First-principles data

compound; space group; system; experimental value; method; remark; result
(100)-oriented MgTe3 surface; P-421m; 11.7 Å thick film; -; RPBE; doubtful: the cells may differ in a second way, such as a distortion that only some of them made, so their differences needn't come from the stated change; theoretical band gap 0.90 eV
(11-20)-oriented HfMoN2 surface; P-6m2; 7.2 Å thick film; -; LDA; -; theoretical band gap 0.00 eV
CrSBr; Pmmn; sheet, 1 layer; -; rev-vdW-DF2; -; ionisation energy 5.97 eV
ZnSn3O4; I4mm; sheet, number of layers: 2; -; PBE+D3(BJ)+U; -; hole effective mass (harmonic mean over directions) 1.094 m₀
TiSi; Cmmm; -; TiSi (Pnma): formation enthalpy = -159 kJ/mol; PBE; doubtful: it includes the strain energy of another functional's geometry; formation energy per atom -0.52 eV atom⁻¹
NaSrAs; P-62m; (10-10) surface, 20.2 Å film; -; WC; -; ionisation energy 2.15 eV
(11-20)-oriented MgBC surface; P-6m2; 7.1 Å thick film; -; PBEsol; -; work function Φ 3.40 eV
Al5P2As3; Cm; -; -; PBEsol; -; "unit-cell edge length a 13.12 Å; unit-cell parameter b 3.958 Å; length of lattice vector c 9.690 Å; volumetric mass density 3.198 g/cc; average nearest-neighbour interatomic distance 2.397 Å; conventional-cell β 119.5 °"
Ta5WC6; Cmmm; (010) surface, 20.1 Å film; -; PBE; -; specific surface energy 1.47 J m⁻²
IGZO; R3m; F(O) (next to 1 Ga and 3 Zn), F doping level: 25%; undoped InGaZnO4 (phase not stated): band gap = 3.4 eV; PBE+D3; -; "theoretical max. energy gap near E_F 0.674 eV; theoretical E_gap (HOMO-LUMO) 0.000 eV"
SnHf3O8; P3m1; neutral O vacancy (site 4 of 4), 36-atom cell, from the pure elements; -; PBE; doubtful: it includes the strain energy of another functional's geometry; formation energy 2.48 eV
tungsten phosphide; P-6m2; neutral P(W), 36-atom simulation cell, W-rich chemical potentials; -; PBEsol; -; formation energy 3.64 eV
WMoO4; Cmmm; -; -; r2SCAN; -; near-Fermi-level density of states (DOS, window half-width ≈ 0.2 eV) 0.287 states/eV per atom
(110)-oriented Mg3Zn2O5 surface; I4/mmm; 6.4 Å thick film; -; rigid-ion Morse (force field); -; specific surface energy 1.06 J m⁻²
TiCoNi2Al2; Amm2; (010) surface, 8.1 Å film; -; r2SCAN; -; near-Fermi-level density of states (DOS, window half-width ≈ 0.2 eV) 0.717 states/eV per atom
GeSb2Se2Te2; R3m; neutral V(Ge), 28-site supercell, all Δμ = 0 relative to the elemental phases; -; rev-vdW-DF2; -; formation energy 1.39 eV
(0001)-oriented lutetium oxyfluoride surface; R-3m; 6.2 Å thick film; -; LDA; -; ionisation energy 6.83 eV
alpha-silver gallium oxide; R-3m; S(O), 1 in every 14 substituted; undoped AgGaO2 (α, delafossite, R-3m): band gap = 2.38 eV; LDA; -; "theoretical max. energy gap near E_F 0.562 eV; theoretical E_gap (HOMO-LUMO) 0.562 eV"
Ca3NSb; Pm-3m; As substituting for Sb, 1 in 7; -; SevenNet-l3i5 (machine-learned potential); -; substitutional energy 0.01 eV
YSc2Al2GaN6; C2; -; -; PBE; -; average volume per atom 10.9 Å³/atom
(11-20)-oriented GaAlAs2 surface; P3m1; 4.0 Å thick film; -; LDA; -; electron affinity χ 3.77 eV
(010)-oriented MoGeSi surface; Fdd2; 6.6 Å thick film; -; PBEsol; -; near-Fermi-level density of states (DOS, window half-width ≈ 0.2 eV) 0.682 states/eV per atom
MgHfB4; Pmmm; neutral V(B) (site 1 of 2), 24-atom host supercell; -; PW91; -; near-Fermi-level density of states (DOS, window half-width ≈ 0.4 eV) 0.235 states/eV per atom
(100)-oriented PtNiAl2 surface; I4/mmm; 8.3 Å thick film; -; r2SCAN; -; "average nearest-neighbour interatomic distance 2.486 Å; z_max − z_min of the slab's atomic positions 6.362 Å; shortest nearest-neighbor distance 2.398 Å"